Q: What does ωB97M-V/SMD//B3LYP-D4 give for H3PO4-induced B–O bond rupture in aqueous solution for the borosilicate glass model B(OH)2-OSi(OH)3 (4 extra explicit H2O, [etchant] = 1 M, associative alternative to the lowest pathway found) (remark: this method missed its lab check)?
A: The overall free-energy barrier ΔG‡ (25 °C, largest climb from the reactants or any earlier minimum) is 57.3 kJ/mol.

Task: estimate the DFT (r2SCAN) result for interstitial H in a non-crystalline In-Ga-Sn mixed oxide (In:Ga:Sn = 1:1:1 by moles of metal) (charge: +1, geometry: hydroxyl, O–Ga: 1.86 Å, O–Sn: 2.06 Å, H to next O: 1.45 Å) (remark: a learned potential made the glass; this method's wavenumbers just missed their lab check).
Answer: harmonic ν(O-H) 2207 cm⁻¹, O–H distance 1.046 Å and q_Bader(H) 0.64 e

Task: estimate the DFT (r2SCAN) result for oxygen replacing silicon at the Shockley partial of 90° character in Si (space group Fd-3m) (Burgers vector 1/6⟨112⟩, line along ⟨110⟩, glide plane (111), core structure: glide set, with the double-period reconstruction, one defect per 15.4 Å of line).
Answer: nearest-neighbor distance of O in bulk, q = 0 1.69 Å, Löwdin atomic charge on O in the bulk (q = 0) -0.78 e and relaxation volume Ω_rel in the bulk for charge state 0 -13.0 Å^3

Q: What does DFT (r2SCAN) give for Y-site Al paired with an Y monovacancy in bixbyite O3Y2 (most stable geometry for each charge state) (remark: not checked against measurements)?
A: The lowest principal value of the elastic dipole tensor for q = -3, EF = E_VBM (positive = expansive) is -6.9 eV, the intermediate principal value of the force dipole tensor (elastic dipole, positive for dilation of the crystal) in the -3 charge state, EF at the valence band top is 3.7 eV and the largest elastic dipole eigenvalue at charge -3, Fermi energy at the valence-band maximum (positive if the lattice expands) is 15.5 eV.

Task: estimate the r2SCAN ΔSCF on r2SCAN+rVV10 geometries result for a surface Hf atom (bonded to 6 O, and to F of the adsorbate; 1.4 Å below the adsorbate-free surface's top heavy atom; one of 2 alike) beside intact adsorbed SiF4 on clean (-111) face of HfO2 in the monoclinic phase (at a coverage of 0.76/nm²) (remark: its lab check passed, but had no case like this; its calibration, in a metal, may not carry over; at best metastable, as a reacted form is lower; less sure for a transition metal in a compound).
Answer: Hf 4f7/2 binding energy (referenced to the vacuum level of the adsorbate-free surface, calibrated to one measured line) 21.80 eV

Q: What does DFT (PBEsol) give for diffusion of the pair of substitutional As and a vacancy on Si sites along the (112)[1-10] symmetric tilt grain boundary in C11b MoSi2 (remark: not checked against measurements)?
A: The migration energy along [1-10] is 2.33 eV, the migration energy along [11-1] is 2.73 eV, the excess migration barrier over bulk for the easiest direction is 1.41 eV and the migration barrier in the easiest direction minus the bulk's, plus the segregation energy is -0.54 eV.

Task: estimate the ωB97M-V/SMD//B3LYP-D4 result for F⁻-induced Si–N bond scission in SiF3-N(SiH3)2 (a cluster representing silicon nitride) in water (1 M etchant, 2 more waters treated explicitly, associative channel) (remark: this method missed its lab check; ωB97M-V's Si-N barriers are far below those from measured etch rates).
Answer: overall free-energy barrier ΔG‡ (25 °C, largest climb from the reactants or any earlier minimum) 59.1 kJ/mol and common logarithm of the transition-state theory (TST) rate per bond per second in 1 molar etchant at 25 °C 2.4

Task: estimate the rev-vdW-DF2 result for an ordered monolayer of the phosphonic acid C6H7O3P (R-PO(OH)2 → RPO3H* + ½ H2, R = phenyl) on bare CoSi2(111), ending in a Si-Co-Si trilayer (surface density 3.28 molecules per nm², 2 in each cell) (remark: not checked against measurements; a proton has passed between the heads, so the equation gives their average form).
Answer: average reaction energy per adsorbate (uncoated surface and gas as reference, negative = favourable) -2.22 eV and area-normalized reaction energy with respect to the uncoated substrate and the vapor (negative values favorable) -7.3 eV/nm²

Q: What does PBEsol on HSE06 geometries give for In-site Al paired with In-site Mo in c-In2O3 (charge +2, spin 1/2, on the In site with 6 O at a mean 2.18 Å and the In site with 6 O at a mean 2.19 Å, about C1 symmetry, nucleus: In with 6 O at 2.12 to 2.38 Å, 3.35 Å from the atom with the most spin) (remark: rough, as it's sensitive to the k-mesh; the isotropic part lacks core polarization)?
A: The isotropic part of the ¹¹⁵In hyperfine interaction is 15.9 MHz and the anisotropic ¹¹⁵In hyperfine interaction constant b (A∥ = a + 2b) is 0.49 MHz.

Task: estimate the r2SCAN with semicore states result for an In atom (bonded to 6 O at 2.08 to 2.29 Å) in amorphous In-Zn mixed oxide with a molar In-to-Zn ratio of 2:1 (melt-quench model no. 3, without defects) (remark: such values missed their lab check, which had only other elements; a learned potential made the glass).
Answer: ¹¹⁵In quadrupolar coupling constant C_Q -173 MHz

Task: estimate the DFT (r2SCAN) result for an α-In2Se3-type monolayer of GaInS2Se (S-Ga-Se-In-S from the bottom) (the polar form is the one with its fourfold metal below, in a form with the polarity reversed, on its own relaxed lattice) (remark: not checked against measurements).
Answer: total energy referenced to the polar state 418.52 meV per 5-atom cell

Task: estimate the r2SCAN with half a core hole result for an O atom (neighbours Zn at 1.89 Å (which has 4 O), In at 2.06 Å (6 O), In at 2.09 Å (6 O)) in amorphous In-Zn oxide (In:Zn = 1:2) (defect-free, quenched sample 5, 1 eV broadening, energy scale calibrated to ZnO's measured peak) (remark: not checked against measurements; a learned potential made the glass).
Answer: peak absorption cross section at the oxygen K edge (1st peak out of 3) 0.80 Mb, absolute height of the 2nd of 3 peaks in the oxygen K-edge absorption spectrum 1.01 Mb and O K-edge absorption cross section at the 3rd of 3 peaks 0.47 Mb

Task: estimate the hybrid DFT (HSE06) result for Al-site B paired with Al-site Y in wurtzite AlN (most stable geometry for each charge state) (remark: a charge isn't stable at this strain; not checked against measurements).
Answer: strain-induced shift in formation energy under +2% in-plane biaxial strain on (001), q = -1, EF = E_VBM -829 meV

Q: What does r2SCAN+rVV10 give for the band of the Si-O stretch of OH bonded to Hf and Si (one mode per cell) at the reacting site after the step O-H* + Hf(OEt)4 → O-Hf(OEt)3* + EtOH on α-cristobalite SiO2(101) surface with 4.9 single silanol groups per nm² (in-plane cell area of 1.6 nm²) (remark: the product may have lower forms)?
A: The mean bond distance of the stretching bonds is 1.648 Å and the longitudinal interatomic force constant (Cartesian IFC) of the bond is 22.6 eV/Å².

Task: estimate the PBE0-D3(BJ)//ωB97X-D3(BJ) result for the gas-phase ligand exchange TaH3Cp2 + Zn(C2H5)2 → TaH2(C2H5)Cp2 + ZnH(C2H5) (remark: not checked against measurements).
Answer: ΔH_rxn at 298 K 44.9 kJ/mol

Q: What does BEEF-vdW on rev-vdW-DF2 geometries give for an ordered monolayer of the carboxylic acid C19H38O2 (R-COOH → RCOO* + ½ H2, R = octadecyl) on clean Ta-terminated θ-TaN(0001) (surface density 5.38 molecules per nm², 2 in each cell) (remark: this kind of calculation missed its lab check; such changes were mostly too negative; a carboxylate has bent over, and binds through its carbon too)?
A: The work function change upon coating is -1.59 eV.

Q: What does binary-encounter-Bethe (BEB) theory on G0W0 levels//ωB97X-D3(BJ) give for gaseous Nb(NtBu)(OH)3 (name: (tert-butylimido)trihydroxoniobium) (remark: not checked against measurements)?
A: The total electron ionization (EI) cross-section maximum is 24.8 Å² and the electron energy at which the ionization cross section peaks is 80 eV.

Task: estimate the r2SCAN on HSE06 geometries result for Si-site Al paired with C-site Cl in 4H-CSi (space group P63mc) (4H polytype, charge -1, spin 1/2, on the hexagonal site of C and the quasi-cubic site of Si, about C1 symmetry, nucleus: Si with 4 C at 1.88 to 1.90 Å, 2.65 Å from the atom with the most spin).
Answer: net spin within the atom's Voronoi cell 0.055 electrons

Q: What does harmonic transition-state theory on r2SCAN+rVV10//rev-vdW-DF2 give for the elementary step CH3OH* ⟶ CH3O* + H* on a Ru(0001) surface precovered with 1,5-cyclooctadiene at 1.3 nm⁻² (1.59 nm² cell, cod: 1,5-cyclooctadiene) (remark: the same calculation in rev-vdW-DF2 missed its lab check on clean surfaces' barriers; any barrier to entering the layer is left out)?
A: The common logarithm of the reaction probability per surface collision from the gas phase at 300 °C, layer blocking not included is -1.1.

Task: estimate the harmonic transition-state theory on rev-vdW-DF2 result for Si3H8* → SiH3SiH2* + SiH3* on silicon-terminated C54-TiSi2(111) with 1.7 preadsorbed C6H6/nm² (in-plane cell area 1.82 nm²) (remark: this method missed its lab check on clean surfaces' barriers).
Answer: log10 of the reverse reaction rate per site in s⁻¹ at unit coverages and 300 °C 2.7 and common logarithm of the reaction probability per surface collision from the gas phase at 300 °C, layer blocking not included -5.1

Q: What does r2SCAN+rVV10 give for the etch reaction NiO(s) + 2 HCl(g) + 2 pyridine(g) → NiCl2(py)2(g) + H2O(g) (py = pyridine) of bulk NiO (space group Fm-3m) (remark: a structure isn't fully relaxed; another spin state is close in energy)?
A: The ΔE_rxn per atom removed (overall reaction) is -1.62 eV.

Q: What does HSE06-D3(BJ)//r2SCAN+rVV10 with a ωB97M-V cluster correction give for the reaction H(g) + NH2* → NH* + H2(g) (abstraction by a radical) at a surface C atom on otherwise H-terminated diamond (111) surface (H bonded to a neighbouring C, A = 0.88 nm² per cell) (remark: r2SCAN+rVV10 missed its lab check on barriers)?
A: The forward reaction barrier from the adsorbed state is 0.51 eV, the apparent barrier referenced to separated reactants is 0.56 eV, the Ea,rev (from adsorbed products) is 0.75 eV and the overall energy barrier including desorption (largest rise from any state to a later one) is 0.56 eV.

Task: estimate the hybrid DFT (HSE06) result for N on the B site paired with a B monovacancy in h-BN (space group P63/mmc) (at the measured lattice, charge -2, spin 1/2, about C1 symmetry, nucleus: N with 1 N at 1.29 Å and 1 B at 1.43 Å, 1.29 Å from the atom with the most spin).
Answer: ¹⁴N A-tensor eigenvalue of smallest magnitude -8.25 MHz, intermediate-magnitude principal value of the ¹⁴N hyperfine tensor -9.06 MHz, largest-magnitude principal value of the ¹⁴N hyperfine tensor 36.6 MHz and core-polarization contribution to the ¹⁴N isotropic hyperfine coupling constant -13.7 MHz

Task: estimate the HISS result for nitrogen interstitial close to the SiO2/Si3N4 interface (1.1 Å into the amorphous SiO2 from interface 2, bonded to 1 N + 1 Si at charge +1, bonded to 3 Si at charge -3, Fermi level at the VBM of amorphous Si3N4, against N2 molecules) (remark: one site in one model; includes a wider rearrangement of the stack; the defect moves or rebonds away from this site; not converged with the cell's size; not checked against measurements).
Answer: defect formation energy in charge state -2 8.52 eV